Crystal, Symmetry, System, Method, Remark, Substitution energy [eV]
Ba3ZrTa2O9, P4/mmm, "O-site N (N_O) (site 2 of 4), 1 in every 18 substituted", HSE06 hybrid DFT, -, 2.42
MgZn2O3, Amm2, "Zn-site Al (Al_Zn) (site 3 of 4), 1 in every 8 substituted", rVV10, -, -2.49
BaSrCaFeO6, F-43m, "Ca-site Sc (Sc_Ca), 1 in every 4 substituted", DFT-LDA, doubtful: it includes the strain energy of another functional's geometry, -3.66
Sc2Pt4AlSi3, P-4m2, "Si-site In (In_Si) (8-fold site), 1 in every 12 substituted", r2SCAN+SOC, -, 0.98
LaYSeS, R3m, "In substituting for Y, 1 in 7", DFT (PBEsol), -, 3.41
CaNiGe, P4/nmm, "Ge-site Ga (Ga_Ge), 1 in every 8 substituted", HSE06 hybrid DFT, -, 0.29
Sc4IrCo2, R-3m, "Co-site Al (Al_Co), 1 in every 8 substituted", PET-OMat-S (machine-learned potential), -, -0.10
Li2Ba2SbBi, P-6m2, "As substituting for Bi, 1 in 4", MACE-MPA-0 (machine-learned potential), -, -0.27
ordered Ta0.5Nb0.5N, P321, "N-site C (C_N) (next to 2 Nb and 3 Ta), 1 in every 18 substituted", DFT (PBEsol), -, 1.63
Ba2LaHfO6, C2/m, "Hf-site Zr (Zr_Hf), 1 in every 4 substituted", optB88-vdW, doubtful: it includes the strain energy of another functional's geometry, 0.33
SrCu3Si2, P6_3/mmc, "Si-site Ge (Ge_Si), 1 in every 12 substituted", r2SCAN+rVV10, doubtful: it includes the strain energy of another functional's geometry, -0.05
Ta2Cr, I4/mmm, "Cr-site Sb (Sb_Cr), 1 in every 9 substituted", r2SCAN meta-GGA, -, 0.31
CuZn2GaTe4, I-42m, "Te-site Bi (Bi_Te), 1 in every 16 substituted", r2SCAN+D3(BJ)+SOC, doubtful: it includes the strain energy of another functional's geometry, 1.56
AgCu2PS4, Pmn2_1, "S-site Br (Br_S) (site 1 of 3), 1 in every 16 substituted", PET-OMat-S (machine-learned potential), -, 0.57
SrCaMnSe3, Cmcm, "Mn-site Ag (Ag_Mn), 1 in every 6 substituted", r2SCAN+rVV10, not the ground state, 1.74
ZrSn3Se8, P-1, "Cl substituting for Se (site 1 of 4), 1 in 16", r2SCAN+rVV10, -, -1.29